Calculated properties

1. A15 Cr3Ge, As_Ge, 1 in 8: DFT (LDA) substitution energy 0.01 eV